{"formula": "gas-phase abstraction Ti(N(CH3)2)2Cl2 + O → Ti(CH3NCH2)(N(CH3)2)Cl2 + OH", "xc": "ωB97X-D3(BJ)", "partial atomic charge (Hirshfeld) on Ti in product 1 [e]": 0.38, "length of the newly formed O–H bond in the second product [angstrom]": 0.98, "Mayer bond order of the new O-H bond in the second product": 0.99, "net charge on O in the second product from Hirshfeld population analysis [e]": -0.17}
{"formula": "hexagonal boron nitride", "case": "complex formed by a N-on-B antisite defect and a N-on-B antisite defect, expt. lattice, Q = 0", "xc": "r²SCAN", "QTAIM charge of a single N atom 0.9 Å away from the defect centre [e]": -0.75, "q_Bader(N) averaged over 2 atoms 1.2 Å from the defect center [e]": -0.01, "q_Bader(N) averaged over 2 atoms 1.9 Å from the defect center [e]": -1.48, "q_Bader(B) averaged over 2 atoms 2.2 Å from the defect center [e]": 2.21, "q_Bader(N) averaged over 2 atoms 2.6 Å from the defect center [e]": -1.47, "QTAIM charge of a single N atom 3.1 Å away from the defect centre [e]": -2.22}
{"formula": "a-GaZnO (Ga:Zn = 5:1)", "case": "O atom (bonded to 2 Ga and 1 Zn; 2.06 Å from the defect) at interstitial H (charge +1; as a hydroxyl; nearest metals Ga at 2.4 Å, Zn at 2.5 Å, Ga at 3.0 Å, Ga at 3.1 Å and Ga at 3.2 Å)", "xc": "r²SCAN", "remark": "such values missed their lab check; a learned potential made the glass", "¹⁷O C_Q [MHz]": 3.56, "EFG asymmetry parameter η": 0.52}
{"formula": "a-SiO₂ (4.1 F/nm²)", "case": "etch step (*O)2SiF2 + HF(g) → (*O)SiF3 + *OH (HF breaking the Si-O back bond; once the site has reacted with 1 HF), Si center, neighbors before reaction F (1.56 Å), F (1.57 Å), O (1.60 Å) and O (1.60 Å), scission of the 1.60 Å bond, 1.45 nm² cell", "xc": "r2SCAN+rVV10", "remark": "one patch of a glass that a learned potential made; one site of one small amorphous model; the surface is metastable, as it has a lower form", "Si-F distance at the transition state (a bond that the reaction forms) [Å]": 1.85, "O-H distance at the transition state (a bond that the reaction forms) [Å]": 1.20, "scissile F–H bond length in the transition structure [angstrom]": 1.18, "scissile Si–O bond length in the transition structure [angstrom]": 1.74, "ν_imag(TS) (lower bound) [cm⁻¹]": 856}
{"formula": "MgO₂Zn", "sg": "Pmc2₁", "case": "Ir on the Zn site, chemically ordered alloy, elemental reservoirs (Δμ_i = 0 for all species)", "xc": "HSE06", "remark": "a hybrid suits this metal reservoir poorly; not checked against measurements", "energy of formation for net charge -1 with the electron chemical potential at the VBM [eV]": 9.33}
{"formula": "reaction Ti(N(CH3)2)4* → Ti(CH3NCH2)(N(CH3)2)3* + H* on Si-terminated C54-TiSi2(111) precovered with 13.2 H per nm²", "case": "slab area 1.82 × 10⁻¹⁴ cm² per cell", "xc": "r2SCAN+rVV10//rev-vdW-DF2", "remark": "the same calculation in rev-vdW-DF2 missed its lab check on clean surfaces' barriers; the layer has a lower arrangement that the search missed; the surface itself rearranges; counts from the reactant's rearranged layer; the search may have missed a lower arrangement of the layer; may include a further rebuilding of the surface; any barrier to entering the layer is left out", "E_TS − E(gas-phase reactant) [eV]": -0.58}
{"formula": "4H-silicon carbide", "case": "La on the C site, 4H, h-site C, charge +2, 1 unpaired electron, off-site relaxation of La, defect density 1e20 cm⁻³, without scattering by free carriers", "xc": "PBEsol (partly with r2SCAN force constants) + T-matrix and Boltzmann transport", "remark": "the same calculation in r2SCAN missed its lab check on dopants that give free carriers; the defect's scattering is probably a little low; leaves out scattering by the defect's spin or reorientation; from a small supercell, whose images affect the defect strongly; sensitive to a small gap between the defect's levels", "average inverse relaxation time for phonon-defect scattering at 2 THz [ns⁻¹]": 14, "average inverse relaxation time for phonon-defect scattering at 3 THz [ns⁻¹]": 370, "average inverse relaxation time for phonon-defect scattering at 4 THz [ns⁻¹]": 150, "average inverse relaxation time for phonon-defect scattering at 6 THz [ns⁻¹]": 100, "average inverse relaxation time for phonon-defect scattering at 8 THz [ns⁻¹]": 200, "average inverse relaxation time for phonon-defect scattering at 12 THz [ns⁻¹]": 200}
{"formula": "an extra Sb atom in phosphosilicate glass with one P to eight Si", "case": "Fermi level at mid-gap", "xc": "r2SCAN+rVV10 on r2SCAN geometries", "remark": "not checked against measurements; the glass is a bond-switching model", "energetically favoured charge state [e]": 0.00}
{"formula": "HZO", "sg": "Cmmm", "case": "Sr on the Hf site", "xc": "r2SCAN with HSE06 band edges", "remark": "a further charge may be stable", "highest thermodynamically stable charge state [e]": 0.00, "lowest stable net charge [e]": -2}
{"formula": "amorphous In₂O₃ (a-In₂O₃)", "case": "O atom (bonded to 4 In at 2.13 to 2.19 Å), melt-quench model no. 5, without defects", "xc": "HSE06 on r2SCAN geometries", "remark": "such values missed their lab check; a learned potential made the glass", "¹⁷O C_Q [MHz]": -0.83}
{"formula": "Ga–O bond cleavage in the Ga silicate cluster model [Ga(OH)₃-OSi(OH)₃]⁻ by HF₂⁻ in aqueous solution", "case": "3 extra explicit H2O, [etchant] = 1 M, incoming ligand coordinates to the metal first", "xc": "ωB97M-V/SMD//B3LYP-D4", "remark": "this method missed its lab check; continuum solvation is poor at so high a charge; includes the metal's uptake of water; the metal may hold too few waters; forms with a further bridge, which can be much lower, were left out", "ΔG_PC relative to isolated reactants (T = 25 °C) [kJ mol⁻¹]": -2.0}
{"formula": "product-complex minimum on the gas-phase potential energy surface for the protolysis W(CH₃O)₂F₄ + CH₃OH → W(CH₃O)₃F₃ + HF", "case": "multiplicity = 1", "xc": "r2SCAN-D4//ωB97X-D3(BJ)", "remark": "not checked against measurements", "ΔH(298 K) relative to separated reactants [kJ mol⁻¹]": -23.0}
{"formula": "gaseous SbH(tBu)2", "case": "name: bis(tert-butyl)hydridoantimony", "xc": "G0W0@ωB97X-D3(BJ)//ωB97X-D3(BJ)", "remark": "not checked against measurements", "binding energy of the occupied level numbered 2 from the HOMO, degenerate sets counted once [eV]": 9.3, "binding energy of the occupied level numbered 3 from the HOMO, degenerate sets counted once [eV]": 10.6, "binding energy of the occupied level numbered 4 from the HOMO, degenerate sets counted once [eV]": 11.7, "binding energy of the occupied level numbered 5 from the HOMO, degenerate sets counted once [eV]": 12.0, "binding energy of the occupied level numbered 6 from the HOMO, degenerate sets counted once [eV]": 13.1, "binding energy of the occupied level numbered 7 from the HOMO, degenerate sets counted once [eV]": 13.6}
{"formula": "amorphous In-Ga-Zn oxide (In:Ga:Zn = 2:3:1)", "case": "Zn atom (bonded to 5 O; 3.80 Å from the defect) at an O vacancy holding two H (charge 0; as two H on metals; the missing O was bonded to 1 In and 2 Ga; nearest metals Ga at 2.0 Å, In at 2.1 Å, Ga at 2.5 Å, In at 3.0 Å and Ga at 3.4 Å)", "xc": "LAK on r2SCAN geometries", "remark": "such values missed their lab check; a learned potential made the glass", "⁶⁷Zn NQCC (C_Q) [MHz]": 19.4}
{"formula": "pristine W(110) after an uptake of 28.3 F atoms nm⁻²", "case": "recoil ejection of F from the surface, 6.796 eV primary knock-on atom F in the topmost position, 1 F–W bond to the slab, directed along the normal toward vacuum, 0.85 nm² cell, 0 K, one simulation", "xc": "r2SCAN molecular dynamics", "site-projected magnetic moment of the F (atomic spheres) at 6.84 fs [Bohr magnetons]": 0.00, "site-projected magnetic moment of the F (atomic spheres) at 15.42 fs [Bohr magnetons]": 0.10, "site-projected magnetic moment of the F (atomic spheres) at 26.8 fs [Bohr magnetons]": 0.35, "site-projected magnetic moment of the F (atomic spheres) at 38.49 fs [Bohr magnetons]": 0.46, "site-projected magnetic moment of the F (atomic spheres) at 54.56 fs [Bohr magnetons]": 0.53}
{"formula": "Pca2₁ ZrO₂ with Mg on 3.12% and Mo on 3.12% of the cation sites", "case": "cell relaxed to zero stress, single Zr₃₀MgMoO₆₄ SQS, all units switched together via the tetragonal structure", "xc": "r2SCAN+rVV10", "volume per cation at the transition state [Å^3]": 33.96, "computed band gap (at the transition state) [eV]": 2.45}